## Pt2LaP2 (space group P4/nmm)
DFT-r2SCAN results
unscreened Drude plasma frequency ħω_p: 3.85 eV
smallest principal Drude plasma energy ħω_p: 2.84 eV
lowest plasmon excitation energy: 16.90 eV
solar absorptance of an opaque sample: 50 %
luminous transmittance of a 10 nm thick film: 32 %
width of the energy range where the principal components of Re ε differ in sign: 0.00 eV

## ZnCuTi (space group P-6m2)
DFT-r2SCAN results
unscreened Drude plasma frequency ħω_p: 4.40 eV
smallest principal Drude plasma energy ħω_p: 2.55 eV
lowest plasmon excitation energy: 15.26 eV
plasmonic figure of merit −ε′/ε″ at 633 nm: 0.53
solar absorptance of an opaque sample: 37 %
luminous transmittance of a 10 nm thick film: 24 %

## GaPtCa2 (space group R3m)
r²SCAN+rVV10 results
unscreened Drude plasma frequency ħω_p: 4.47 eV
smallest principal Drude plasma energy ħω_p: 4.22 eV
lowest plasmon excitation energy: 8.35 eV
plasmonic figure of merit −ε′/ε″ at 633 nm: 0.99
solar absorptance of an opaque sample: 34 %
luminous transmittance of a 10 nm thick film: 53 %

## CoFe3La2 (space group R-3m)
DFT-r2SCAN results
unscreened Drude plasma frequency ħω_p: 3.56 eV
smallest principal Drude plasma energy ħω_p: 3.50 eV
lowest plasmon excitation energy: 12.68 eV
plasmonic figure of merit −ε′/ε″ at 633 nm: 0.09
solar absorptance of an opaque sample: 40 %
luminous transmittance of a 10 nm thick film: 20 %

## Au3In2Sb (space group Cmcm)
DFT-r2SCAN results
unscreened Drude plasma frequency ħω_p: 5.46 eV
smallest principal Drude plasma energy ħω_p: 5.30 eV
lowest plasmon excitation energy: 9.95 eV
plasmonic figure of merit −ε′/ε″ at 633 nm: 1.0
solar absorptance of an opaque sample: 23 %
luminous transmittance of a 10 nm thick film: 20 %

## Cr2WV3 (space group P4/mmm)
DFT-r2SCAN results
unscreened Drude plasma frequency ħω_p: 5.30 eV
smallest principal Drude plasma energy ħω_p: 3.33 eV
lowest plasmon excitation energy: 11.72 eV
solar absorptance of an opaque sample: 39 %
luminous transmittance of a 10 nm thick film: 14 %
width of the energy range where the principal components of Re ε differ in sign: 0.00 eV

## Ga3Rh2La3 (space group C2/m)
DFT-r2SCAN results
unscreened Drude plasma frequency ħω_p: 2.87 eV
smallest principal Drude plasma energy ħω_p: 2.47 eV
lowest plasmon excitation energy: 12.42 eV
plasmonic figure of merit −ε′/ε″ at 633 nm: 0.18
solar absorptance of an opaque sample: 42 %
luminous transmittance of a 10 nm thick film: 25 %

## CaY3S4 (space group I4/mmm)
DFT-r2SCAN results
unscreened Drude plasma frequency ħω_p: 5.28 eV
smallest principal Drude plasma energy ħω_p: 3.59 eV
lowest plasmon excitation energy: 2.61 eV
transparency bandwidth above the plasmon resonance: 1.35 eV
plasmonic figure of merit −ε′/ε″ at 633 nm: 4.0
solar absorptance of an opaque sample: 27 %

## Zr3MgN (space group C2/m)
DFT-r2SCAN results
unscreened Drude plasma frequency ħω_p: 2.11 eV
smallest principal Drude plasma energy ħω_p: 1.78 eV
lowest plasmon excitation energy: 14.19 eV
solar absorptance of an opaque sample: 45 %
luminous transmittance of a 10 nm thick film: 24 %
width of the energy range where the principal components of Re ε differ in sign: 0.00 eV

## GaAu2Y3 (space group P4/mmm)
DFT-r2SCAN results
unscreened Drude plasma frequency ħω_p: 4.24 eV
smallest principal Drude plasma energy ħω_p: 3.83 eV
lowest plasmon excitation energy: 12.49 eV
plasmonic figure of merit −ε′/ε″ at 633 nm: 0.23
solar absorptance of an opaque sample: 41 %
luminous transmittance of a 10 nm thick film: 31 %

## TaVB4 (space group Immm)
DFT-r2SCAN results
unscreened Drude plasma frequency ħω_p: 4.84 eV
plasmonic figure of merit −ε′/ε″ at 633 nm: 0.81
solar absorptance of an opaque sample: 32 %
luminous transmittance of a 10 nm thick film: 27 %
interband ε2 averaged over 800–2500 nm: 67

## Cu5RhY6 (space group Cmmm)
DFT-r2SCAN results
unscreened Drude plasma frequency ħω_p: 4.32 eV
smallest principal Drude plasma energy ħω_p: 4.23 eV
lowest plasmon excitation energy: 12.05 eV
plasmonic figure of merit −ε′/ε″ at 633 nm: 0.49
solar absorptance of an opaque sample: 39 %
luminous transmittance of a 10 nm thick film: 49 %